Relaxed structures from a DFT study of interstitial H near the interface of amorphous Al2O3 on amorphous SiO2

They can include metastable forms and reference structures, such as a clean host or a free molecule. Learned potentials proposed many of the starting structures, and made any amorphous part.

A periodic cell (Al52HO148Si35, charge -1), relaxed in r2SCAN:
236
Lattice="11 0 0 0 11 0 0 0 24.3453" pbc="T T T"
Al 1.859 9.223 0.017
Al 5.383 1.074 0.071
Al 2.467 2.874 0.066
O 3.8 9.029 0.239
O 0.894 2.082 0.253
O 2.986 6.17 0.341
Si 6.99 7.515 0.28
O 4.124 2.247 0.416
Si 8.744 5.249 0.393
Al 5.859 4.904 0.622
Al 10.458 2.944 0.843
O 2.225 10.838 0.803
Al 0.5 0.531 1.116
O 7.524 4.438 1.14
O 5.954 6.62 1.207
Al 9.809 7.82 1.202
O 8.039 8.373 1.227
O 9.709 1.439 1.357
O 9.44 6.102 1.618
O 1.706 8.295 1.566
Al 3.694 10.247 1.605
O 5.128 0.275 1.683
O 2.566 3.561 1.712
Al 2.311 6.624 1.862
Al 4.132 2.944 2.131
O 5.333 4.178 2.116
O 10.843 3.622 2.418
Al 8.527 1.25 2.643
O 10.433 8.601 2.596
O 1.13 5.649 2.747
O 7.471 10.852 2.733
O 0.468 0.045 2.826
O 7.069 2.308 2.945
Al 10.255 5.234 2.945
Al 7.404 9.115 2.852
Al 1.157 9.388 2.942
Al 7.061 4.16 2.992
Al 5.364 6.862 2.954
O 5.788 8.528 2.969
Al 1.52 3.806 3.095
Al 5.919 0.909 3.217
O 3.594 6.644 3.182
O 3.024 9.959 3.187
O 4.396 2.019 3.606
O 8.683 4.434 3.697
O 1.622 2.148 3.905
O 6.318 5.674 3.935
O 8.355 8.365 4.104
O 9.355 1.282 4.164
Al 0.159 1.235 4.306
O 10.144 6.277 4.319
Al 10.177 8.012 4.324
O 2.745 4.196 4.351
O 0.948 8.589 4.502
O 5.55 10.876 4.644
Al 3.047 5.856 4.737
Al 3.851 10.353 4.673
Al 3.114 2.418 4.947
Al 9.083 5.161 5.351
O 10.737 2.764 5.538
O 2.969 0.584 5.583
O 3.571 8.842 5.575
O 0.22 10.929 5.603
Al 8.967 2.123 5.706
O 4.4 5.759 5.8
Al 6.207 5.953 5.787
Al 7.91 8.195 5.832
Al 1.881 8.359 5.936
O 1.965 6.616 6.025
Al 6.604 0.025 6.125
O 7.096 1.691 6.093
O 8.013 6.38 6.07
O 8.03 9.982 6.139
O 6.12 7.755 6.16
O 9.874 8.294 6.177
O 8.418 3.718 6.26
Al 1.63 0.149 6.634
O 3.515 2.995 6.628
O 10.387 5.37 6.617
Al 9.753 10.327 6.582
Al 4.75 8.596 6.844
Al 10.92 3.741 6.968
O 6.052 4.589 7.028
O 9.408 1.072 7.051
Al 4.274 4.575 7.236
O 5.623 10.092 7.208
Al 7.027 3.107 7.267
O 1.748 9.492 7.342
Al 9.846 6.824 7.548
O 1.502 4.175 7.588
Al 1.77 5.896 7.69
O 1.321 1.398 7.794
H 5.782 2.308 8.198
Al 2.482 2.816 8.278
O 3.443 5.899 8.263
O 10.274 10.307 8.304
O 0.474 6.936 8.384
Al 10.561 1.219 8.457
O 10.24 3.034 8.451
O 8.765 8.081 8.457
O 4.054 8.76 8.484
O 8.911 5.692 8.749
O 7.542 3.413 9.014
O 4.043 3.673 8.983
Al 2.468 9.355 9.004
Al 5.756 9.574 8.958
Al 7.796 6.924 9.346
Al 8.973 9.627 9.271
O 7.362 10.356 9.294
Al 9.133 4.041 9.37
O 6.262 7.844 9.541
Al 5.813 3.503 9.595
O 5.063 0.038 9.697
O 1.85 2.684 9.97
O 2.442 10.815 9.988
Al 3.667 5.239 10.058
O 1.705 5.394 10.188
Al 0.683 6.835 10.162
O 10.837 0.934 10.281
O 5.591 5.175 10.264
O 1.912 8.157 10.255
Al 6.666 0.621 10.467
Al 1.594 1.19 10.858
O 9.953 4.105 10.934
O 9.471 9.789 10.916
O 8.287 1.158 10.963
O 5.923 2.359 10.998
O 4.003 6.785 11.044
O 7.8 6.633 11.076
Al 5.855 6.843 11.098
O 10.333 7.2 11.137
Al 4.039 10.767 11.099
Si 9.626 0.335 11.284
Al 1.435 3.922 11.285
Si 2.953 7.906 11.564
O 3.272 4.098 11.668
O 3.701 9.249 11.845
O 5.803 10.886 11.908
O 3.11 0.922 12.086
O 7.664 3.914 12.137
Si 9.061 7.003 12.091
O 0.95 2.289 12.259
Si 9.229 4.234 12.387
Si 6.46 2.937 12.472
O 6.011 7.711 12.642
O 0.909 4.88 12.687
O 2.022 7.315 12.726
O 10.147 0.564 12.804
O 9.276 5.706 13.032
O 8.57 8.172 13.092
O 5.352 3.868 13.208
Si 3.739 4.001 13.226
O 6.848 1.677 13.437
Si 10.78 1.957 13.36
O 9.727 3.15 13.448
Si 6.116 0.216 13.455
Si 1.692 5.945 13.562
Si 3.291 1.084 13.711
Si 7.052 8.349 13.68
O 3.2 2.669 14.013
O 3.135 5.287 14.025
O 6.91 9.956 14.042
O 4.694 0.446 14.192
O 2.182 0.221 14.5
O 0.774 6.436 14.787
O 0.181 1.746 14.908
O 6.922 7.614 15.126
Si 1.095 0.636 15.621
O 0.256 10.364 16.106
Si 0.051 6.503 16.202
O 9.869 5.402 16.396
O 10.419 7.969 16.494
Si 6.862 7.783 16.719
O 1.83 1.276 16.893
O 7.17 9.371 17.052
O 1.181 6.244 17.314
O 5.422 7.293 17.278
Si 10.735 9.357 17.251
O 7.822 6.681 17.42
O 8.155 1.164 17.538
Si 8.857 5.479 17.668
O 1.743 3.705 17.822
O 8.18 3.982 17.871
Si 7.954 10.532 17.905
O 3.24 8.357 17.953
O 9.452 9.966 18.007
Si 1.931 2.162 18.214
Si 1.899 5.233 18.32
O 3.452 5.694 18.312
Si 4.241 7.128 18.334
O 0.791 9.16 18.446
Si 8.096 2.49 18.543
O 3.394 1.947 18.881
O 9.729 6.017 18.936
Si 2.261 9.029 19.046
O 0.865 1.602 19.33
O 7.128 10.591 19.296
O 6.728 2.217 19.4
O 2.811 10.469 19.485
O 9.272 2.478 19.682
O 1.128 5.307 19.756
O 4.712 7.27 19.892
Si 3.451 0.826 20.053
Si 6.498 0.795 20.171
Si 10.653 5.79 20.246
O 2.288 8.04 20.327
O 4.95 0.576 20.473
Si 0.928 1.408 20.954
Si 9.619 3.151 21.13
O 9.787 4.726 21.083
Si 3.632 7.536 21.094
O 2.525 1.357 21.301
O 10.832 6.991 21.284
O 0.295 0.069 21.597
O 7.186 0.695 21.603
O 0.061 2.589 21.616
O 3.341 6.257 22.002
O 4.236 8.751 21.965
O 8.434 2.873 22.187
O 9.838 9.108 22.28
Si 10.924 7.91 22.592
Si 7.89 1.481 22.802
Si 10.33 10.542 22.792
O 1.421 8.467 22.874
O 9.175 0.577 23.161
O 2.495 4.055 23.186
Si 4.838 9.294 23.331
O 5.037 10.861 23.273
Si 3.426 5.359 23.354
O 4.987 4.901 23.528
O 6.227 8.487 23.637
O 7.866 6.345 23.87
O 10.43 7.327 24.018
O 6.94 1.734 24.067
O 9.781 4.189 24.189
O 0.059 10.267 24.253

A periodic cell (Al52HO148Si35, charge -1), relaxed in r2SCAN:
236
Lattice="11 0 0 0 11 0 0 0 24.3453" pbc="T T T"
Al 2.562 2.813 0.127
Al 2.368 8.822 0.066
Al 5.416 0.934 0.178
O 1.023 1.977 0.331
Si 7.163 7.355 0.314
O 4.185 8.737 0.326
O 3.084 6.03 0.367
O 4.127 2.071 0.516
Si 8.931 5.136 0.518
O 2.367 10.462 0.624
Al 6.037 4.818 0.702
Al 0.847 0.269 0.826
Al 10.577 2.862 0.91
O 7.704 4.318 1.246
Al 9.951 7.74 1.215
O 8.205 8.334 1.166
O 9.54 1.561 1.275
O 6.198 6.512 1.344
O 1.942 8.023 1.605
O 9.615 6.043 1.738
O 5.279 0.159 1.789
O 2.626 3.506 1.792
Al 4.431 9.613 1.928
Al 2.536 6.396 1.962
O 5.454 3.972 2.088
Al 4.186 2.832 2.2
O 10.98 3.64 2.463
Al 8.543 1.319 2.628
O 10.638 8.498 2.582
O 5.83 8.634 2.566
O 0.685 10.876 2.587
Al 7.543 9.145 2.674
O 7.612 10.852 2.843
Al 1.411 9.206 2.853
Al 7.09 4.072 3.095
Al 10.294 5.143 3.139
O 1.406 5.593 3.134
O 7.107 2.245 3.212
Al 1.597 3.691 3.219
O 3.232 9.713 3.233
O 3.777 6.584 3.255
Al 5.549 6.929 3.317
Al 5.946 0.84 3.354
O 4.409 1.893 3.679
O 8.742 4.393 3.77
O 8.467 8.306 3.913
Al 0.303 0.85 3.987
O 9.632 1.438 4.024
O 6.29 5.403 4.032
O 1.542 2.061 4.102
Al 10.302 7.971 4.3
O 2.909 4.011 4.388
O 10.213 6.226 4.523
O 1.08 8.547 4.48
O 5.549 10.654 4.64
Al 2.901 5.752 4.676
Al 3.886 10.091 4.844
Al 3.147 2.283 5.019
O 5.942 7.682 4.979
Al 7.611 8.116 5.445
Al 9.299 2.373 5.485
Al 9.04 5.122 5.466
O 0.217 10.852 5.474
O 2.998 0.441 5.628
O 10.571 3.578 5.632
O 4.227 5.707 5.848
O 3.552 8.638 5.808
Al 6.059 5.938 5.866
O 7.871 6.428 5.988
Al 1.841 8.285 6.013
O 7.968 9.845 5.98
O 8.154 3.573 6.125
O 1.791 6.521 6.096
O 10.036 8.408 6.133
Al 6.478 10.789 6.185
O 6.441 1.456 6.423
Al 9.663 10.309 6.406
Al 1.566 0.129 6.593
O 9.424 1.123 6.719
O 3.308 2.947 6.723
Al 6.852 2.951 7.095
O 5.881 4.408 7.052
Al 4.763 8.025 7.079
O 5.66 9.604 7.136
Al 4.13 4.554 7.247
O 9.849 5.508 7.168
Al 10.65 3.947 7.328
O 1.601 9.512 7.372
Al 9.898 7.249 7.489
O 1.131 1.411 7.716
O 1.283 4.245 7.792
Al 1.684 5.947 7.799
H 8.613 5.136 8.248
O 9.944 10.318 8.2
Al 10.386 1.151 8.327
Al 2.308 2.818 8.278
O 3.352 5.926 8.318
O 0.44 7.107 8.417
O 9.841 2.9 8.525
O 8.614 7.873 8.57
O 3.922 8.81 8.611
O 6.929 2.746 8.916
Al 5.572 9.675 8.915
O 3.959 3.669 8.976
Al 2.357 9.426 9.011
O 8.097 5.083 9.083
O 7.206 10.559 9.056
Al 7.212 6.793 9.17
Al 8.656 9.575 9.193
O 4.93 0.281 9.495
Al 5.585 3.712 9.669
Al 8.655 3.36 9.815
O 6.133 8.182 9.806
O 2.366 10.917 9.939
O 1.702 2.751 9.969
Al 6.569 0.952 10.09
Al 3.544 5.406 10.111
O 10.8 0.87 10.182
O 5.496 5.396 10.192
O 1.593 5.526 10.199
Al 0.585 6.978 10.205
O 1.786 8.301 10.341
O 8.34 1.534 10.553
Al 1.506 1.242 10.842
O 9.091 9.957 10.831
O 10.032 3.989 10.948
O 5.718 2.556 11.034
O 7.589 6.732 11.032
Al 4.008 10.924 10.975
Si 9.492 0.465 11.107
O 3.907 6.917 11.14
O 10.172 7.281 11.086
Al 1.24 4.003 11.242
Al 5.753 7.137 11.248
O 3.204 4.22 11.613
Si 2.868 8.079 11.614
O 5.868 0.08 11.667
O 7.736 3.86 11.811
O 3.671 9.417 11.804
O 3.063 1.061 11.98
Si 8.868 7.074 11.993
O 0.828 2.278 12.28
Si 6.412 3.1 12.413
Si 9.27 4.288 12.364
O 9.824 0.714 12.664
O 0.828 4.979 12.672
O 1.933 7.462 12.774
O 9.123 5.763 12.934
O 5.908 7.823 12.854
O 5.383 4.128 13.137
O 8.497 8.231 13.056
Si 6.126 0.347 13.247
Si 3.735 4.149 13.155
O 6.839 1.832 13.326
Si 10.619 1.962 13.344
O 9.659 3.246 13.514
Si 3.279 1.198 13.601
Si 1.626 6.045 13.553
Si 7.047 8.505 13.755
O 3.267 2.784 13.92
O 6.929 10.139 13.918
O 4.695 0.53 13.98
O 3.089 5.399 13.967
O 2.181 0.342 14.409
O 0.712 6.46 14.799
O 10.989 1.561 14.853
O 7.04 7.908 15.263
Si 1.085 0.621 15.569
Si 0.036 6.536 16.24
O 0.441 10.277 16.151
O 9.864 5.436 16.471
O 10.375 7.992 16.503
O 1.793 1.382 16.776
Si 6.912 7.915 16.865
O 1.205 6.287 17.314
O 5.463 7.325 17.292
Si 10.776 9.341 17.292
O 7.157 9.474 17.363
O 7.87 6.782 17.519
O 8.216 1.249 17.616
O 1.749 3.741 17.726
Si 8.89 5.563 17.773
O 8.222 4.07 17.979
O 3.249 8.3 17.968
O 9.541 10.068 18.015
Si 1.889 2.201 18.142
Si 8.047 10.653 18.099
Si 1.916 5.239 18.294
O 3.481 5.671 18.292
Si 4.279 7.098 18.34
O 0.757 8.97 18.509
Si 8.059 2.573 18.614
O 3.338 1.938 18.818
O 9.789 6.096 19.019
Si 2.255 8.945 19.06
O 0.795 1.653 19.23
O 6.57 2.328 19.239
O 2.694 10.453 19.336
O 7.392 10.833 19.584
O 1.153 5.231 19.73
Si 3.394 0.761 19.936
O 9.108 2.475 19.869
O 4.774 7.213 19.893
O 4.912 0.419 20.223
Si 6.405 0.996 20.176
Si 10.716 5.749 20.311
O 2.388 8.026 20.385
Si 0.868 1.401 20.857
O 9.757 4.727 21.111
Si 3.729 7.473 21.126
O 2.462 1.232 21.199
Si 9.65 3.15 21.26
O 0.042 0.147 21.427
O 0.075 6.848 21.397
O 0.173 2.672 21.556
O 6.69 1.413 21.676
O 3.475 6.182 22.038
O 4.357 8.664 22.019
O 9.996 8.964 22.16
O 8.685 2.785 22.494
Si 0.099 7.864 22.64
Si 10.134 10.493 22.627
O 8.681 0.179 22.745
Si 7.766 1.501 22.866
O 1.595 8.397 22.948
O 2.694 3.934 23.199
Si 5.113 9.117 23.343
Si 3.597 5.255 23.377
O 5.315 10.675 23.365
O 6.461 8.239 23.54
O 5.167 4.869 23.593
O 8.072 6.196 23.949
O 10.584 7.292 24.054
O 10.784 10.463 24.092
O 6.948 1.697 24.234
O 10.046 4.193 24.276

A periodic cell (Al52HO148Si35, net moment 1 μB), relaxed in r2SCAN:
236
Lattice="11 0 0 0 11 0 0 0 24.3453" pbc="T T T"
Al 2.419 8.398 0.046
Al 5.358 0.981 0.143
Al 2.521 2.911 0.146
O 2.894 6.318 0.195
Si 7.157 7.396 0.221
O 4.23 8.659 0.341
O 1.081 1.939 0.387
Si 8.931 5.135 0.407
O 4.086 2.151 0.519
Al 6.026 4.794 0.569
O 2.45 10.262 0.625
Al 0.954 0.195 0.765
Al 10.545 2.792 0.851
O 7.678 4.33 1.129
O 9.445 1.541 1.169
O 6.104 6.523 1.159
Al 9.877 7.745 1.223
O 8.121 8.303 1.212
O 9.566 6.023 1.648
O 5.154 0.178 1.748
O 1.9 7.976 1.696
Al 3.914 9.927 1.651
O 2.656 3.72 1.771
Al 2.405 6.288 1.93
O 5.459 4.093 2.062
Al 4.185 2.947 2.186
O 10.941 3.539 2.404
O 0.661 10.848 2.508
Al 8.519 1.264 2.561
O 10.552 8.516 2.587
O 5.786 8.494 2.839
Al 7.42 9.095 2.779
O 7.51 10.834 2.773
Al 5.451 6.787 2.891
Al 1.295 9.17 2.879
Al 7.145 4.099 2.987
Al 10.33 5.135 3.004
O 1.209 5.537 2.981
O 7.099 2.264 3.11
Al 1.535 3.682 3.209
O 3.711 6.429 3.174
O 3.099 9.83 3.207
Al 5.936 0.855 3.266
O 4.434 1.992 3.639
O 8.767 4.371 3.691
Al 0.342 0.862 3.914
O 1.674 1.992 3.901
O 6.381 5.612 3.901
O 9.623 1.352 3.952
O 8.398 8.366 4.024
O 10.159 6.261 4.332
Al 10.214 7.989 4.314
O 2.794 4.066 4.438
O 0.992 8.537 4.517
Al 3.877 10.249 4.721
O 5.554 10.818 4.681
Al 3.023 5.764 4.77
Al 3.174 2.329 4.995
Al 9.418 2.374 5.387
O 10.879 3.327 5.399
Al 9.115 5.189 5.351
O 0.261 10.888 5.447
O 3.009 0.521 5.613
Al 6.214 5.953 5.718
Al 7.886 8.225 5.723
O 3.556 8.78 5.664
O 4.394 5.754 5.834
O 6.092 7.787 5.865
O 7.993 6.401 6.039
Al 1.867 8.318 5.988
O 8.369 3.634 6.054
O 1.969 6.573 6.123
O 7.993 10.044 6.052
Al 6.511 0.003 6.22
O 9.832 8.346 6.159
Al 9.702 10.424 6.421
Al 1.599 0.144 6.587
O 6.544 1.636 6.638
O 9.507 1.234 6.717
O 3.526 2.961 6.691
O 10.28 5.471 6.733
Al 4.777 8.418 6.889
Al 10.973 3.92 7.021
O 6.087 4.577 6.972
Al 7.099 3.153 7.144
O 5.656 9.908 7.244
Al 4.33 4.559 7.26
O 1.659 9.509 7.359
Al 9.783 6.915 7.595
O 1.264 1.45 7.701
O 1.538 4.227 7.683
Al 1.812 5.942 7.84
H 5.604 7.093 8.133
Al 2.509 2.803 8.249
O 10.095 10.478 8.176
Al 10.498 1.307 8.323
O 3.518 5.877 8.341
O 10.118 3.103 8.371
O 0.436 6.972 8.448
O 8.726 8.119 8.511
O 3.984 8.795 8.533
O 8.702 5.692 8.762
O 7.345 3.302 8.95
O 4.243 3.629 8.977
Al 2.406 9.392 9.015
Al 5.664 9.639 8.992
Al 8.904 9.714 9.217
Al 8.972 4.04 9.341
O 7.29 10.392 9.332
Al 7.735 6.991 9.422
O 5.027 0.156 9.704
O 6.202 7.934 9.666
Al 5.821 3.653 9.832
O 1.913 2.728 9.939
O 2.402 10.864 9.974
Al 3.693 5.327 10.133
O 10.816 1.033 10.171
O 1.729 5.454 10.164
Al 0.657 6.883 10.225
O 1.878 8.209 10.302
O 5.607 5.294 10.399
Al 6.648 0.662 10.509
Al 1.558 1.242 10.817
O 9.494 9.872 10.828
O 8.276 1.24 10.913
O 9.774 4.151 10.892
O 5.898 2.417 11.108
O 3.985 6.859 11.133
Al 4.003 10.839 11.103
Si 9.63 0.419 11.196
O 7.76 6.747 11.154
O 10.3 7.256 11.173
Al 1.487 3.96 11.27
Al 5.84 6.947 11.265
Si 2.914 7.983 11.617
O 3.299 4.153 11.68
O 3.682 9.322 11.862
O 5.793 10.922 11.934
O 3.064 0.983 12.072
O 0.919 2.368 12.194
O 7.577 3.994 12.232
Si 9.046 7.079 12.151
Si 9.163 4.292 12.389
Si 6.42 2.974 12.601
O 0.884 4.959 12.602
O 10.162 0.621 12.711
O 1.977 7.387 12.772
O 6.005 7.757 12.818
O 9.252 5.755 13.05
O 8.579 8.261 13.144
Si 10.762 2.006 13.315
O 5.293 3.882 13.328
Si 3.685 4.034 13.277
O 9.709 3.196 13.411
Si 6.08 0.25 13.495
O 6.843 1.698 13.506
Si 1.622 5.992 13.564
Si 3.225 1.111 13.705
Si 7.087 8.419 13.809
O 3.098 2.697 14.006
O 3.055 5.32 14.039
O 6.885 10.024 14.119
O 4.641 0.505 14.184
O 2.12 0.215 14.455
O 0.663 6.418 14.771
O 0.14 1.746 14.856
O 7.069 7.732 15.271
Si 1.048 0.64 15.597
O 0.227 10.382 16.14
Si 10.975 6.53 16.209
O 10.331 8.001 16.442
O 9.796 5.441 16.452
O 1.819 1.314 16.822
Si 6.876 7.846 16.863
O 5.404 7.288 17.234
O 1.137 6.295 17.295
Si 10.684 9.349 17.259
O 7.09 9.425 17.315
O 8.159 1.194 17.621
O 7.804 6.738 17.591
O 1.713 3.75 17.668
Si 8.847 5.525 17.774
O 3.213 8.33 17.915
O 8.197 4.021 17.976
Si 1.87 2.225 18.132
O 9.446 9.982 18.059
Si 7.965 10.593 18.087
Si 1.866 5.243 18.258
O 3.424 5.691 18.268
Si 4.223 7.114 18.288
O 0.724 8.999 18.428
Si 8.017 2.526 18.611
O 3.304 2.004 18.856
O 9.764 6.059 19.006
Si 2.213 8.996 18.989
O 0.75 1.728 19.219
O 6.533 2.291 19.255
O 2.637 10.509 19.263
O 7.289 10.765 19.563
O 1.132 5.224 19.713
O 4.728 7.263 19.839
Si 3.338 0.787 19.928
O 9.064 2.433 19.871
O 4.84 0.412 20.244
Si 6.347 0.95 20.17
Si 10.693 5.731 20.293
O 2.341 8.104 20.337
Si 0.805 1.39 20.823
O 9.754 4.699 21.101
Si 3.674 7.517 21.054
O 2.393 1.224 21.197
O 10.986 0.087 21.29
Si 9.589 3.13 21.253
O 0.017 6.84 21.387
O 0.077 2.588 21.619
O 6.657 1.316 21.681
O 3.386 6.191 21.917
O 4.315 8.632 22.032
O 9.934 8.966 22.167
O 8.561 2.846 22.465
Si 0.044 7.867 22.62
Si 10.139 10.509 22.564
O 8.715 0.237 22.769
Si 7.733 1.509 22.853
O 1.554 8.362 22.921
O 2.511 4.053 23.238
Si 3.448 5.352 23.295
Si 5.08 9.129 23.333
O 5.159 10.7 23.377
O 6.493 8.335 23.473
O 4.981 4.896 23.589
O 8.043 6.211 23.863
O 10.895 10.515 23.974
O 10.542 7.331 24.062
O 6.883 1.727 24.207
O 10.051 4.162 24.222

A periodic cell (Al52HO148Si35, charge +1), relaxed in r2SCAN:
236
Lattice="11 0 0 0 11 0 0 0 24.3453" pbc="T T T"
Al 2.378 8.424 0.018
Al 5.36 1.017 0.109
Al 2.481 2.896 0.115
O 2.878 6.337 0.192
Si 7.117 7.41 0.245
O 1.018 1.956 0.369
Si 8.903 5.162 0.449
O 4.179 8.724 0.351
O 4.053 2.145 0.495
Al 6.004 4.801 0.582
O 2.355 10.314 0.581
Al 0.842 0.221 0.751
Al 10.504 2.82 0.873
O 9.45 1.534 1.223
O 7.654 4.355 1.177
O 6.056 6.537 1.174
Al 9.853 7.76 1.202
O 8.093 8.312 1.232
Al 3.817 10.049 1.573
O 5.149 0.197 1.719
O 9.543 6.051 1.696
O 1.842 8.004 1.663
O 2.606 3.676 1.754
Al 2.368 6.331 1.914
O 5.422 4.084 2.063
Al 4.149 2.937 2.164
O 10.891 3.566 2.438
O 0.609 10.871 2.511
Al 8.495 1.282 2.599
O 10.513 8.52 2.584
Al 7.429 9.089 2.807
Al 1.257 9.195 2.847
O 7.506 10.834 2.807
Al 5.418 6.772 2.9
Al 7.113 4.11 3.014
O 1.192 5.558 2.982
O 5.835 8.443 2.981
O 7.064 2.271 3.118
Al 10.286 5.155 3.063
O 3.057 9.873 3.149
Al 1.508 3.701 3.178
O 3.67 6.456 3.164
Al 5.91 0.858 3.251
O 4.365 1.964 3.618
O 8.725 4.405 3.747
Al 0.277 0.86 3.923
O 6.303 5.581 3.922
O 9.583 1.401 4.013
O 1.545 2.05 4.001
O 8.409 8.358 4.069
Al 10.21 7.969 4.294
O 2.781 4.062 4.393
O 10.209 6.236 4.466
O 0.981 8.539 4.482
O 5.529 10.787 4.639
Al 2.985 5.755 4.729
Al 3.844 10.275 4.657
Al 3.117 2.344 4.987
O 0.229 10.867 5.444
Al 9.351 2.387 5.469
Al 9.135 5.13 5.452
O 2.988 0.531 5.583
O 10.663 3.546 5.592
O 3.532 8.792 5.596
Al 6.161 5.892 5.739
Al 7.768 8.151 5.714
O 4.343 5.685 5.814
Al 1.859 8.331 5.946
O 7.929 6.361 5.957
O 8.267 3.621 6.127
O 1.926 6.577 6.103
O 6.03 7.691 6.131
O 7.94 9.954 6.103
O 9.911 8.405 6.163
Al 6.475 10.977 6.171
Al 9.665 10.383 6.412
O 6.498 1.628 6.484
Al 1.586 0.152 6.555
O 9.488 1.17 6.738
O 3.409 2.994 6.698
Al 4.681 8.5 6.882
O 6.032 4.588 7.087
O 10.045 5.55 7.068
Al 6.987 3.101 7.155
O 5.561 9.97 7.223
Al 10.734 3.966 7.292
Al 4.26 4.554 7.262
O 1.676 9.523 7.335
Al 10.041 7.221 7.5
O 1.223 1.419 7.705
O 1.379 4.251 7.775
Al 1.807 5.947 7.814
O 10.042 10.349 8.189
Al 10.492 1.183 8.33
Al 2.403 2.825 8.261
O 3.488 5.891 8.322
O 0.563 7.115 8.448
O 9.97 2.916 8.528
O 3.971 8.748 8.525
O 8.767 7.866 8.599
O 7.118 2.992 8.951
O 4.112 3.631 8.981
Al 2.418 9.414 9.002
Al 5.672 9.611 8.963
Al 8.84 9.574 9.23
O 7.296 10.392 9.241
O 8.457 5.176 9.28
Al 7.588 6.781 9.408
O 5.047 0.164 9.645
O 6.194 7.906 9.575
H 9.302 5.466 9.665
Al 8.76 3.3 9.802
Al 5.682 3.64 9.797
O 1.83 2.733 9.963
O 2.465 10.883 9.961
Al 3.645 5.358 10.128
O 10.906 0.891 10.177
O 1.704 5.493 10.192
Al 6.663 0.749 10.338
O 5.609 5.323 10.309
Al 0.715 6.955 10.251
O 1.892 8.291 10.348
O 8.418 1.458 10.558
Al 1.615 1.232 10.853
O 9.312 9.917 10.858
O 10.048 3.956 10.98
Si 9.633 0.45 11.128
O 5.867 2.434 11.097
O 3.986 6.889 11.13
O 10.252 7.206 11.089
Al 4.067 10.865 11.075
O 7.711 6.806 11.162
Al 5.82 7.037 11.242
Al 1.38 3.962 11.27
O 3.294 4.177 11.638
Si 2.945 8.034 11.643
O 5.953 10.971 11.834
O 3.754 9.357 11.865
O 3.138 1.021 12.038
O 7.779 3.848 11.958
Si 9.016 7.085 12.124
O 0.925 2.282 12.269
Si 9.328 4.26 12.423
Si 6.493 3.029 12.518
O 9.943 0.715 12.677
O 0.896 4.953 12.653
O 1.974 7.407 12.754
O 6.008 7.847 12.792
O 9.238 5.744 12.999
O 5.42 4.035 13.193
Si 3.779 4.1 13.207
O 8.61 8.247 13.151
Si 6.193 0.298 13.41
O 6.928 1.769 13.432
Si 10.734 1.965 13.367
O 9.766 3.233 13.556
Si 1.665 6.006 13.576
Si 3.325 1.16 13.673
Si 7.109 8.466 13.795
O 3.272 2.75 13.963
O 3.133 5.37 13.985
O 4.746 0.525 14.084
O 6.989 10.085 14.064
O 2.227 0.277 14.44
O 0.716 6.431 14.782
O 0.097 1.575 14.87
O 7.04 7.782 15.25
Si 1.136 0.588 15.605
O 0.427 10.268 16.147
Si 0.003 6.519 16.217
O 9.822 5.426 16.425
O 10.342 7.981 16.447
O 1.857 1.343 16.804
Si 6.884 7.863 16.854
O 5.417 7.306 17.244
O 1.164 6.281 17.297
Si 10.731 9.32 17.261
O 7.119 9.433 17.311
O 7.824 6.738 17.534
O 8.16 1.214 17.58
O 1.724 3.744 17.692
Si 8.857 5.521 17.74
O 8.191 4.027 17.937
O 3.203 8.31 17.919
O 9.492 10.041 17.976
Si 1.884 2.216 18.143
Si 7.996 10.617 18.058
Si 1.889 5.238 18.274
O 3.448 5.683 18.281
Si 4.235 7.113 18.296
O 0.702 8.947 18.481
Si 8.013 2.536 18.579
O 3.313 1.992 18.871
O 9.771 6.049 18.975
Si 2.208 8.973 19
O 0.758 1.683 19.207
O 6.527 2.293 19.216
O 2.633 10.492 19.242
O 7.334 10.789 19.544
O 1.142 5.235 19.721
O 9.063 2.442 19.837
O 4.74 7.273 19.846
Si 3.346 0.757 19.923
Si 6.351 0.953 20.136
O 4.856 0.375 20.209
Si 10.69 5.733 20.272
O 2.345 8.093 20.351
Si 0.808 1.362 20.817
O 9.756 4.699 21.081
Si 3.681 7.513 21.057
O 2.395 1.18 21.195
Si 9.602 3.128 21.219
O 10.97 0.082 21.32
O 10.991 6.851 21.362
O 6.632 1.357 21.648
O 0.093 2.59 21.58
O 3.39 6.189 21.92
O 4.29 8.634 22.05
O 9.876 8.954 22.157
O 8.589 2.836 22.442
Si 10.996 7.861 22.602
Si 10.08 10.494 22.559
O 8.657 0.226 22.744
Si 7.716 1.529 22.815
O 1.497 8.376 22.911
O 2.483 4.066 23.237
Si 3.432 5.355 23.298
Si 5.053 9.156 23.338
O 5.136 10.727 23.361
O 6.458 8.358 23.504
O 4.959 4.891 23.604
O 8.003 6.222 23.899
O 10.496 7.306 24.044
O 10.787 10.48 24
O 6.879 1.768 24.178
O 10.009 4.185 24.251
